DFT results

Q: What does r2SCAN give for sodium on the strontium site (Na_Sr) in SrZnF5 in C2/c (site fraction 1/4)?
A: The substitutional energy is 7.26 eV.

Q: What does HSE06 give for Os substituting for Ru in Ru2B3 in P63/mmc (1 in 16)?
A: The substitutional energy is 0.26 eV.

Q: What does HSE06 give for niobium on the vanadium site (Nb_V) (12-fold site) in V5Sb4 in I4/m (site fraction 1/15) (remark: doubtful: it includes the strain energy of another functional's geometry)?
A: The substitutional energy is -0.14 eV.

Q: What does LDA give for aluminum on the indium site (Al_In) (site 4 of 5) in In7GaP6Sb2 in Cm (site fraction 1/14) (remark: doubtful: it includes the strain energy of another functional's geometry)?
A: The substitutional energy is -0.56 eV.

Q: What does r2SCAN give for ruthenium on the iridium site (Ru_Ir) (13-fold site) in HfIr5Al4 in P4/mmm (site fraction 1/20)?
A: The substitutional energy is 0.71 eV.

Q: What does PET-OMat-S (machine-learned potential) give for Ni substituting for Co in MoCoGa in F-43m (1 in 8)?
A: The substitutional energy is 0.31 eV.

Task: estimate the HSE06 result for Bi substituting for Ge in thortveitite-type In2Ge2O7 in C2/m (1 in 6).
Answer: substitutional energy 4.47 eV

Task: estimate the r2SCAN result for hafnium on the tantalum site (Hf_Ta) (site 1 of 2) in monoclinic tantalum ditelluride in C2/m (site fraction 1/9) (remark: doubtful: it includes the strain energy of another functional's geometry).
Answer: substitutional energy -1.10 eV

Task: estimate the r2SCAN result for sodium on the tungsten site (Na_W) in nickel(II) tungstate in P2/c (site fraction 1/4) (remark: not the ground state).
Answer: substitutional energy 8.98 eV

Q: What does MS-PBEl give for Ge substituting for N in Zr2N2Se in P63/mmc (1 in 16) (remark: doubtful: it includes the strain energy of another functional's geometry)?
A: The substitutional energy is 6.03 eV.

Task: estimate the WC result for lithium on the magnesium site (Li_Mg) in BaMgAg in Pnma (site fraction 1/8) (remark: doubtful: it includes the strain energy of another functional's geometry).
Answer: substitutional energy 0.19 eV

Task: estimate the LDA result for germanium on the arsenic site (Ge_As) in In2PAs in P4/mmm (site fraction 1/8) (remark: doubtful: it includes the strain energy of another functional's geometry).
Answer: substitutional energy 0.63 eV

Q: What does optB88-vdW give for mercury on the gallium site (Hg_Ga) in Al3GaSb3As in R3m (site fraction 1/4) (remark: doubtful: it includes the strain energy of another functional's geometry)?
A: The substitutional energy is 1.19 eV.

Q: What does PET-MAD-S 1.6 (machine-learned potential) give for aluminum on the gallium site (Al_Ga) (5-fold site) in Y3Au7Ga4 in P-1 (site fraction 1/8)?
A: The substitutional energy is -0.24 eV.

Q: What does HSE06 give for gallium on the silicon site (Ga_Si) (site 5 of 6) in SnSi6C2Ge5 in R3m (site fraction 1/18)?
A: The substitutional energy is 0.42 eV.

Q: What does BLYP give for Ge substituting for Mg in MgC2 in P42/mnm (1 in 16) (remark: doubtful: it includes the strain energy of another functional's geometry)?
A: The substitutional energy is 4.13 eV.

Q: What does HSE06+D3(BJ) give for tellurium on the selenium site (Te_Se) (site 1 of 7) in ZrSn3SSe7 in P1 (site fraction 1/14)?
A: The substitutional energy is 0.82 eV.

Task: estimate the HSE06 result for lithium on the tin site (Li_Sn) in 4H-tin(IV) sulfide (site fraction 1/8) (remark: doubtful: it includes the strain energy of another functional's geometry).
Answer: substitutional energy 3.31 eV

Task: estimate the r2SCAN result for copper on the platinum site (Cu_Pt) in a sheet of PtPdTe3S (site fraction 1/4) (remark: doubtful: it includes the strain energy of another functional's geometry).
Answer: substitutional energy 1.38 eV

Q: What does r2SCAN give for Hf substituting for Zr in Zr4NiCu in I422 (1 in 16)?
A: The substitutional energy is 0.03 eV.

Task: estimate the LDA result for gallium on the boron site (Ga_B) in LaMn2BSi2 in P4/mmm (site fraction 1/4) (remark: doubtful: it includes the strain energy of another functional's geometry).
Answer: substitutional energy 5.00 eV

Q: What does r2SCAN+SOC give for Zr substituting for Y in YRh2PtB in P2/m (1 in 6) (remark: doubtful: it includes the strain energy of another functional's geometry)?
A: The substitutional energy is 0.83 eV.

Q: What does HSE06 give for antimony on the bismuth site (Sb_Bi) in LaSc2BiO6 in Pmm2 (site fraction 1/4)?
A: The substitutional energy is -0.32 eV.

Task: estimate the PET-OMAD-S (machine-learned potential) result for aluminum on the gallium site (Al_Ga) in MgPd2Ga in P6_3/mmc (site fraction 1/8).
Answer: substitutional energy -0.23 eV